First-principles data

hafnium oxide in Pca21, orthorhombic, N incorporated on the O sublattice complexed with an O vacancy (NO–VO), charge 0, spin 1/2, on the O site with 3 Hf at a mean 2.10 Å and the O site with 4 Hf at a mean 2.18 Å, about C1 symmetry, nucleus: O with 3 Hf at 2.04 to 2.13 Å, 3.23 Å from the atom with the most spin / DFT-HSE06 (remark: the electron may be partly the host's own) / isotropic ¹⁷O hyperfine coupling a -14.2 MHz / axial ¹⁷O hyperfine coupling b (A∥ = a + 2b) -3.90 MHz / quadrupole coupling eQVzz/h of ¹⁷O 1.46 MHz / field-gradient asymmetry η 0.77 / net spin on the atom (in its Voronoi cell) 0.050 electrons / net s spin on the atom (in its PAW sphere) 0.002 electrons
ordered Hf0.5Zr0.5O2 in Pc, monoclinic, C incorporated on the O sublattice (CO), polar orthorhombic phase, Hf and Zr in alternate (001) planes, charge -1, spin 1/2, on the O site with 2 Hf and 2 Zr at a mean 2.19 Å, about C1 symmetry, nucleus: O with 2 Hf at 2.13 to 2.23 Å and 2 Zr at 2.17 to 2.28 Å, 2.55 Å from the atom with the most spin / DD-PBE0 on HSE06 geometries (remark: this charge is never the stable one) / isotropic ¹⁷O hyperfine coupling a -21.9 MHz / axial ¹⁷O hyperfine coupling b (A∥ = a + 2b) -8.61 MHz / quadrupole coupling eQVzz/h of ¹⁷O 1.09 MHz / net spin on the atom (in its Voronoi cell) 0.057 electrons
rutile TiO2 in P42/mnm, interstitial H next to interstitial H, charge 0, spin 1, about C1 symmetry, nucleus: O with 3 Ti at 1.87 to 2.02 Å, 2.02 Å from the atom with the most spin, mean of 2 alike / r²SCAN on HSE06 geometries (remark: in a test radical the isotropic part was over 25% off the all-electron value) / isotropic ¹⁷O hyperfine coupling a 1.92 MHz / axial ¹⁷O hyperfine coupling b (A∥ = a + 2b) -1.07 MHz
α-alumina in R-3c, rhombohedral, Fe incorporated on the Al sublattice (FeAl), charge +1, spin 1, about C1 symmetry, nucleus: O with 1 Fe at 1.84 Å and 3 Al at 1.90 to 2.05 Å, 1.84 Å from the atom with the most spin / DFT-HSE06 / isotropic ¹⁷O hyperfine coupling a -1.78 MHz / axial ¹⁷O hyperfine coupling b (A∥ = a + 2b) 5.54 MHz / quadrupole coupling eQVzz/h of ¹⁷O -5.01 MHz / field-gradient asymmetry η 0.48 / net spin on the atom (in its Voronoi cell) 0.028 electrons / net p spin on the atom (in its PAW sphere) 0.017 electrons
quartz (silica) in P3221, trigonal, O vacancy (VO), charge -1, spin 1/2, about C1 symmetry, nucleus: O with 2 Si at 1.61 Å, 3.88 Å from the atom with the most spin / r²SCAN on HSE06 geometries (remark: a lower, rearranged state exists; in a test radical the isotropic part was over 25% off the all-electron value) / isotropic ¹⁷O hyperfine coupling a -6.41 MHz / axial ¹⁷O hyperfine coupling b (A∥ = a + 2b) -0.50 MHz
InGaZnO4 in P2/m, Li on Zn's site, Ga and Zn ordered in rows, charge 0, spin 1/2, about C1 symmetry, nucleus: O with 1 Ga at 1.91 Å, 1 Li at 2.03 Å and 1 Zn at 2.03 Å, with the most spin / r²SCAN on HSE06 geometries (remark: in a test radical the isotropic part was over 25% off the all-electron value) / isotropic ¹⁷O hyperfine coupling a -93.1 MHz / axial ¹⁷O hyperfine coupling b (A∥ = a + 2b) -112 MHz
bixbyite In2O3 in Ia-3, F on O's site next to Mg on In's site, charge +1, spin 1/2, on the In site with 6 O at a mean 2.18 Å, about C1 symmetry, nucleus: O with 4 In at 2.14 to 2.30 Å, 2.7 Å from the atom with the most spin / PBEsol on HSE06 geometries / isotropic ¹⁷O hyperfine coupling a -6.53 MHz / axial ¹⁷O hyperfine coupling b (A∥ = a + 2b) -20.6 MHz / quadrupole coupling eQVzz/h of ¹⁷O -1.29 MHz / net spin on the atom (in its Voronoi cell) 0.129 electrons
β-Ga2O3 in C2/m, Mg on Ga's site, charge 0, spin 1/2, on the Ga site with 6 O at a mean 2.00 Å, about C1 symmetry, nucleus: O with 3 Ga at 1.85 to 1.93 Å, 2.78 Å from the atom with the most spin / PBEsol on HSE06 geometries / isotropic ¹⁷O hyperfine coupling a -2.78 MHz / axial ¹⁷O hyperfine coupling b (A∥ = a + 2b) -8.01 MHz / quadrupole coupling eQVzz/h of ¹⁷O 6.04 MHz / net spin on the atom (in its Voronoi cell) 0.049 electrons